Computed values

## monoclinic copper cadmium gallium sulfide (CuCdGaS3) (#8)
HSE06 with spin–orbit coupling results
intrinsic S at T = 900 K (DOS scattering model): -774 uV/K